Calculated properties

With transition-state theory on rev-vdW-DF2//r2SCAN+rVV10, we obtain for the etch step (*CH2)Si(CH3)3 + H2O(g) → *CH3 + Si(CH3)3(OH)(g) (H2O breaking the last Si-C back bond) on α-cristobalite SiO2(101) with 4.9 single silanols per nm² (1.63 nm² cell) (remark: r2SCAN+rVV10 missed its lab check on barriers) a log base 10 of the number of barrier crossings per second per open site from the gas at 25 °C and 1 Torr of -22.0, a log base 10 of the number of barrier crossings per second per open site from the gas at 250 °C and 1 Torr of -12.2, a log base 10 of the number of barrier crossings per second per open site from the gas at 600 °C and 1 Torr of -6.9, a log₁₀ of the surface reaction rate constant k (s⁻¹) from the adsorbed state at 25 °C of -20.1, a log₁₀ of the surface reaction rate constant k (s⁻¹) from the adsorbed state at 250 °C of -6.6 and a log₁₀ of the surface reaction rate constant k (s⁻¹) from the adsorbed state at 600 °C of 0.6. Calculations on Al_N in the outermost plane of the TiN(100) surface (off-site relaxation of Al) with RPBE on rescaled rev-vdW-DF2 geometries (remark: the same calculation in rev-vdW-DF2 missed its lab check on pure metals; reference state: run without spin, though it may be magnetic) yield an E$_{seg}$ (vs. equivalent site 4.3 Å deep, negative when this site is preferred) of -4.95 eV. With PBEsol on r2SCAN geometries, we obtain for Os migration by the vacancy mechanism in TiC (Fm-3m) (on C's site, paired with a vacancy of C) (remark: not checked against measurements; an upper bound; activation energies built on it missed their lab check) a barrier to long-range 3D migration of 1.75 eV and a highest saddle-point energy for solute jumps, relative to the most stable solute–vacancy pair of 0.86 eV. With ωB97M-V//r2SCAN+rVV10, we obtain for the reaction N-H* + VO(OiPr)3 → N-VO(OiPr)2* + iPrOH (first ligand exchange) on β-Si3N4(0001) with 6.0 NH2 and 6.0 NH per nm² (1.50 nm² cell) (remark: r2SCAN+rVV10 missed its lab check on barriers) an E$_a$ from the adsorbed state of 1.17 eV, a transition-state energy relative to the separated reactants of 0.20 eV, an E$_a$,rev (from adsorbed products) of 0.87 eV and an energetic span δE, max(E$_j$ − E$_i$) with state j after state i, desorption included of 1.17 eV. With r2SCAN, we obtain for a Zn atom (bonded to 4 O; 3.81 Å from the defect) at an O vacancy holding one H (charge +1; as H on metal; the missing O was bonded to 3 In; nearest metals In at 1.9 Å, In at 2.3 Å, In at 2.6 Å, Zn at 3.3 Å and Zn at 3.3 Å) in amorphous In-Zn oxide (In:Zn = 1:1) (remark: not checked against measurements; a learned potential made the glass; includes a lasting rearrangement of the glass; without the cell's charged background, about 0.2 eV higher per unit of positive charge; with the core hole its sign may differ) an initial-state contribution to the Zn 1s binding energy shift from the average over Zn atoms in the defect-free film of 0.13 eV and a defect-induced initial-state shift in the Zn 1s binding energy of the same atom of -0.22 eV. With r2SCAN+rVV10, we obtain for anatase TiO2 with 1 Lu for Ti and 1 interstitial H in 16 formula units (lowest arrangement found, stress-free, space group Pm) (remark: not checked against measurements) a smallest lattice constant of 3.793 angstrom, an intermediate unit-cell length of 3.796 angstrom, a largest lattice constant of 9.661 angstrom, a formula unit volume V$_{fu}$ of 34.77 Å^3 and a largest deviation of an atom from its ideal position of 0.51 angstrom. Calculations on the reaction HF(g) → HF(surface, split or whole) on hydroxylated monoclinic ZrO2(001), with 7.5 bridging OH per nm², after adsorbing 1.9 HF per nm² (1.07 nm² cell) with r2SCAN+rVV10 (remark: not checked against measurements) yield a mean reaction energy between zero coverage and this coverage of -1.64 eV and a mean ΔE$_{rxn}$ from 0.9 nm⁻² up to this coverage of -1.73 eV. With HSE06, we obtain for a nearest-neighbor H$_\text{i}$–Ca$_\text{Hf}$ pair in monoclinic HfO$_2$ (charge 0, spin 1/2, about C1 symmetry, nucleus: H with 1 O at 0.99 Å, 1 Ca at 2.18 Å and 1 Hf at 2.43 Å, part of the defect, 2.99 Å from the atom with the most spin) (remark: this charge is never the stable one) an eigenvalue of A(¹H) closest to zero of -1.80 MHz, a middle principal ¹H HFC value by magnitude of -3.36 MHz and a ¹H A-tensor principal component of greatest magnitude of 3.89 MHz. Calculations on the etch step *In + *AsH2 + HF(g) → *In-F + AsH3(g) (HF turning AsH2 into AsH3; once the site has reacted with 2 HF) on unpassivated InAs(110) surface (1.57 nm² slab model) with r2SCAN+rVV10 yield a change in outward dipole moment per cell after the reaction step and removal of any gaseous product, relative to the surface before the step of -0.25 e Å. Calculations on vacancy-mediated Sb diffusion in Ni$_2$Al$_3$ (P$\bar{3}$m1, no. 164) (starting from an Sb_Ni–V_Ni pair, whose minimum-energy arrangement puts Sb on the Al sublattice) with optB86b-vdW on r2SCAN geometries (remark: not checked against measurements; may not be converged with the cell's size; the host rearranges differently round the pair and the lone vacancy) yield an impurity–vacancy binding energy (positive if attractive) of 1.46 eV. With RPBE, we obtain for V_O defect in the interface region of HfO$_2$ on Ge(001) (0.4 Å into the amorphous HfO2 from interface 1, the upper (001) face of Ge against HfO2, total charge 0, reaction: the O vacancy + H2 → 2 H on its cations) (remark: one path at one site in one model; the bonds that change differ from those named; not checked against measurements) an initial-state energy relative to the isolated neutral site and gas-phase H$_2$ of 0.49 eV, a transition-state energy, E$_{TS}$, with the bare neutral site and H$_2$ in the gas phase as the energy zero of 1.52 eV and a relative energy of the final state (zero: separated neutral site and H$_2$ gas molecule) of -0.04 eV. Calculations on an In atom (bonded to 5 O at 2.07 to 2.26 Å) (the higher in coupling of 2 such) in indium gallium oxide (amorphous, 3 In per 1 Ga) (no defects, quench #8) with r2SCAN (remark: such values missed their lab check, which had only other elements; a learned potential made the glass) yield a quadrupole coupling constant C_Q of ¹¹⁵In of 198 MHz and an asymmetry parameter of the nuclear quadrupole interaction of 0.71. With r2SCAN+rVV10, we obtain for the reaction Sc-O + HF → Sc-F + H-O of one molecule with one Sc-O bond in amorphous-phase Sc$_2$O$_3$ (at one 2.18 Å bond picked for a low transition state, with the attacked Sc bonded to 7 O, and the leaving O to 4 Sc at angles of 98°, 104° and 143° to the bond, in the product) (remark: a learned potential made the glass; other bonds change too; the molecule falls apart with no barrier; the attacked bond doesn't fully break) a QTAIM charge of the attacked Sc center of 2.10 e, a net Bader charge on the departing O of -1.39 e, a partial charge (Bader) on the molecule's F of -0.83 e and a QTAIM charge of the transferred H atom of 0.62 e. With r2SCAN molecular dynamics, we obtain for one impact of a neutral 25 eV Ar atom on hydroxylated α-Al$_2$O$_3$ (0001) slab with 15.3 bridging OH per square nanometre (normal incidence (θ = 0°), target point 0.1 Å from the highest Al atom, passing 1.63 Å from H 0.8 Å above the top and 1.67 Å from H 0.8 Å above the top, slab held at 0 K, depth below the uppermost host atom (negative values above it)) (remark: the total energy wasn't well conserved; one trajectory, not a mean) a kinetic energy carried by the projectile 1.2 fs into the trajectory of 25.04 eV, a kinetic energy carried by the projectile 7.1 fs into the trajectory of 24.95 eV, a kinetic energy carried by the projectile 13 fs into the trajectory of 24.01 eV, a kinetic energy carried by the projectile 19 fs into the trajectory of 19.79 eV, a kinetic energy carried by the projectile 27 fs into the trajectory of 7.71 eV and a kinetic energy carried by the projectile 30 fs into the trajectory of 3.29 eV. Calculations on an unbroken Si–N bond near the interface of nitrided SiO$_2$ on (001) silicon (1.5 Å into the amorphous SiO2 from interface 1, total charge 0, reaction: Si-N + NH3 → Si-NH2 + H-N) with r2SCAN + transition-state theory with a kT/h prefactor (remark: one path at one site in one model; the bonds that change differ from those named; not checked against measurements) yield a log10 of the ZPE-corrected forward rate constant in s⁻¹ at 125 °C of 3.8, a log10 of the ZPE-corrected forward rate constant in s⁻¹ at 400 °C of 7.7, a zero-point-corrected log10 of the reverse reaction rate in s⁻¹ at 125 °C of 8.9 and a zero-point-corrected log10 of the reverse reaction rate in s⁻¹ at 400 °C of 10.8. With HSE06//r2SCAN+rVV10, we obtain for the reaction 1/2 F2(g) → F(surface) on F adsorbed on clean Si(111)-2×2 (adatom and rest-atom structure), 5.2 atoms/nm² (A = 1.53 nm² per surface cell) (remark: r2SCAN+rVV10 missed its lab check on metals; a rebuilt layer, which a real surface needn't reach) a mean reaction energy between zero coverage and this coverage of -4.73 eV and a mean ΔE$_{rxn}$ from 3.9 nm⁻² up to this coverage of -4.47 eV. Calculations on the protolytic equilibrium [Ag(C$_2$HO$_4$)(H$_2$O)$_2$] ⇌ [Ag(C$_2$O$_4$)(H$_2$O)$_2$]⁻ + H⁺ in aqueous medium (ligand, in any protonation state: oxalate) with r2SCAN-D4/SMD//B3LYP-D4 with no outer waters and a literature proton hydration energy (remark: the same calculation in ωB97M-V/SMD missed its lab check; the method's mean absolute error on like measurements is 4.0 log units) yield a negative base-10 logarithm of the acid dissociation constant at 25 °C of 4.8. Calculations on an ordered monolayer of the phosphonic acid C6H7O3P (R-PO(OH)2 → RPO3H* + ½ H2, R = phenyl) on clean Al(111) with r2SCAN+rVV10 on rev-vdW-DF2 geometries (remark: not checked against measurements; a thicker slab binds a little more weakly; a small difference, which magnifies errors) yield a reaction energy ΔE$_r$ per molecule inserted into the monolayer (from 3.63 to 4.15 molecules/nm², negative if downhill) of -2.7 eV and a reaction energy ΔE$_r$ per molecule inserted into the monolayer (from 4.15 to 4.84 molecules/nm², negative if downhill) of -2.8 eV. Calculations on the point defect Pt$_\text{Al}$ in ScAl$_7$N$_8$ (Cm, no. 8) (ordered compound, not a random alloy, Wyckoff site 2a, 4 × N at d$_{avg}$ = 1.91 Å) with DD-RSH-CAM (remark: spin-orbit coupling matters here, and is left out; less sure for a partly filled d or f shell) yield a (2+/+) thermodynamic transition level above the valence band edge of 1.24 eV, a (2+/+) thermodynamic transition level below the conduction band edge of 4.77 eV, a (+/0) thermodynamic transition level above the valence band edge of 2.17 eV, a (+/0) thermodynamic transition level below the conduction band edge of 3.84 eV, a (0/-) thermodynamic transition level above the valence band edge of 3.09 eV and a (0/-) thermodynamic transition level below the conduction band edge of 2.92 eV. With HSE06 on r2SCAN+rVV10 geometries, we obtain for wurtzite BeO alloyed with Zn at 8.33% of the cation sites (zero stress, one Be$_{44}$Zn$_4$O$_{48}$ SQS supercell, coherent switching path through the planar layered-hexagonal structure) (remark: not checked against measurements) a transition-state energy for polarization switching, relative to the initial polar state of 244.8 meV per formula unit. Calculations on Ni on Ti's site in rutile TiO2 (P42/mnm) (charge +2, spin 1, about Cs symmetry, nucleus: O with 1 Ni at 1.87 Å and 2 Ti at 1.93 to 2.10 Å, 2.6 Å from the atom with the most spin) with r2SCAN on HSE06 geometries (remark: a lower, rearranged state exists; the ground state is unsure) yield a ¹⁷O quadrupole coupling constant of -7.41 MHz and a Voronoi atomic spin population ρ of 0.054 electrons. With r2SCAN, we obtain for an O atom (bonded to 2 In, 1 Ga and 1 Zn; 2.41 Å from the defect) at an O vacancy holding one H (charge -1; as H on metal; the missing O was bonded to 3 In; nearest metals In at 1.7 Å, In at 1.8 Å, In at 2.2 Å, Zn at 3.1 Å and In at 3.2 Å) in InGaZnO$_4$ with an amorphous structure (remark: such values missed their lab check; a learned potential made the glass; it may ionize in a larger cell; metals trap two of the electrons, and in HSE06 such forms are almost never as stable as charge +1) a ¹⁷O NMR quadrupolar coupling parameter C_Q of -1.46 MHz and an asymmetry parameter of the nuclear quadrupole interaction of 0.67. Calculations on the gas-phase reaction Mo(CO)5(PF3) → Mo(CO)5 + PF3 with a collision-limit estimate on PBE0-D3(BJ) (remark: not checked against measurements) yield a common logarithm of an upper bound on the high-pressure-limit rate constant in s⁻¹ at 200 °C of 1.1, a common logarithm of an upper bound on the high-pressure-limit rate constant in s⁻¹ at 300 °C of 4.2 and a common logarithm of an upper bound on the high-pressure-limit rate constant in s⁻¹ at 400 °C of 6.3. With harmonic transition-state theory on optB88-vdW//rev-vdW-DF2, we obtain for the reaction CoCp(CO)2* → Co(cyclo[CCHCHCHCH])(CO)2* + H* on Si-terminated CoSi2(111) precovered with 8.1 Cl per nm² (1.49 nm² cell) (remark: the same calculation in rev-vdW-DF2 missed its lab check on clean surfaces' barriers; the surface itself rearranges; the layer rearranges into a higher form than its reference, and a lower one may exist; may be too fast, as any rise to the separated fragments isn't counted) a log10 k$_{fwd}$ (s⁻¹) at 200 °C of -13.8, a log10 k$_{fwd}$ (s⁻¹) at 300 °C of -9.4, a log10 k$_{fwd}$ (s⁻¹) at 400 °C of -6.3 and a common logarithm of the reaction probability per surface collision from the gas phase at 300 °C, layer blocking not included of -20.9. With ωB97M-V/SMD//B3LYP-D4, we obtain for the cleavage by aqueous HF of the Zr–N bond in a Zr(OH)$_3$-NHZr(OH)$_3$ cluster modeling the oxidized surface of zirconium nitride (1 M etchant, 3 more waters treated explicitly, bond from the metal to the incoming group forms first) (remark: this method missed its lab check; the metal has fewer neighbors than in many solids, so may react far more easily than its film; the metal may hold too few waters; ωB97M-V's barriers on metals are below measured ones; forms with a further bridge, which can be much lower, were left out) an activation free energy at 25 °C (largest rise from the reactants or any earlier minimum) of 56.1 kJ mol⁻¹ and a log10 of the Eyring rate constant per bond (s⁻¹) at 25 °C and 1 M etchant of 3.0. With transition-state theory with Eckart tunneling on ωB97M-V//ωB97X-D3(BJ), we obtain for the homogeneous gas reaction in which WOCl$_4$ and Ga(CH$_3$)$_3$ swap ligands to yield WO(CH$_3$)Cl$_3$ and Ga(CH$_3$)$_2$Cl (remark: not checked against measurements; one step's saddle wasn't found in DFT; overstated, as the saddle lies below the reactants) a base-10 logarithm of the limiting high-pressure rate constant k$_∞$ in cm³ molecule⁻¹ s⁻¹ at 100 °C of -15.5, a base-10 logarithm of the limiting high-pressure rate constant k$_∞$ in cm³ molecule⁻¹ s⁻¹ at 200 °C of -15.5, a base-10 logarithm of the limiting high-pressure rate constant k$_∞$ in cm³ molecule⁻¹ s⁻¹ at 300 °C of -15.4 and a base-10 logarithm of the limiting high-pressure rate constant k$_∞$ in cm³ molecule⁻¹ s⁻¹ at 400 °C of -15.3. Calculations on an In atom (neighbours O at 2.12, 2.14, 2.15, 2.19, 2.29 and 2.45 Å; nearest metal Ga at 3.16 Å; 2.88 Å from the defect) at interstitial H (charge +1; as a hydroxyl; nearest metals Ga at 2.5 Å, Zn at 2.6 Å, Zn at 2.8 Å, In at 2.9 Å and In at 2.9 Å) in amorphous 2:3:1 indium-gallium-zinc oxide with HSE06 ΔSCF on r2SCAN geometries (remark: not checked against measurements; a learned potential made the glass; without the cell's charged background, about 0.2 eV higher per unit of positive charge) yield an In 3d core-level binding energy shift relative to the In average in the defect-free film of 0.31 eV. Calculations on a 3-atom Mn cluster on bare NiSi(010), in the setting Pnma, whose b is the shortest axis (lowest form found, including any reaction with the surface) with RPBE (remark: the same calculation in r2SCAN+rVV10 missed its lab check; may include a change of the surface itself; it reacts with the surface, and a lower structure may well be missing; its magnetic state differs between methods; the thin slab distorts; the surface is metastable, as it has a lower form) yield an average adatom–adatom binding energy per atom of the cluster, isolated-adatom reference (positive = attractive) of 0.07 eV and an energy released per atom on forming the adsorbed cluster from free gas-phase atoms (positive if exothermic) of 3.47 eV. Calculations on Li on Zn's site next to Li on Zn's site in wurtzite ZnO (P63mc) (in its lowest form at each charge) with HSE06 (remark: not checked against measurements) yield a ΔE^f (q = 0, hydrostatic, ΔV/V$_0$ = -1.5%) of 26 meV, a ΔE^f (q = 0, hydrostatic, ΔV/V$_0$ = +1.5%) of -42 meV, a strain-induced shift in formation energy under -2% in-plane biaxial strain on (001), charge state q = 0 of -14 meV, a strain-induced shift in formation energy under +2% in-plane biaxial strain on (001), charge state q = 0 of -76 meV, a change in defect formation energy at -1% strain under uniaxial stress along [100] for charge state 0, most favorable orientation of -41 meV and a change in defect formation energy at +1% strain under uniaxial stress along [100] for charge state 0, most favorable orientation of -35 meV. Calculations on an O atom (bonded to 2 Ga and 1 Zn; 3.10 Å from the defect) at an O vacancy holding one H (charge +1; as H on metal; the missing O was bonded to 2 Ga and 2 Zn; nearest metals Ga at 2.2 Å, Zn at 2.4 Å, Ga at 2.4 Å, Zn at 2.6 Å and Ga at 3.5 Å) in amorphous Ga-Zn oxide (Ga:Zn = 2:1) with HSE06 on r2SCAN geometries (remark: such values missed their lab check; a learned potential made the glass) yield a ¹⁷O NMR quadrupolar coupling parameter C_Q of 4.93 MHz. Calculations on the point defect Cu$_\text{La}$ in hexagonal La$_2$O$_3$ (charge -2, atom: O with 3 La at 2.30 to 2.33 Å, 2.5 Å from the defect) with HSE06 ΔSCF on r2SCAN geometries (remark: such values missed their lab check) yield a ΔE$_B$(O 1s) relative to the same site in the perfect lattice of -0.66 eV and an O 1s binding energy minus its site-averaged value in the defect-free lattice of -0.53 eV. With rev-vdW-DF2, we obtain for the band of the W-F stretch of F bonded to W (one mode per cell) at the reacting site after the step WF6 → WF5* + F* on clean Ru(0001) (A$_{cell}$ = 1.0 nm²) (remark: not checked against measurements; the product may have lower forms) an integrated IR absorption intensity per cell, polarised along the surface normal of 49 km/mol.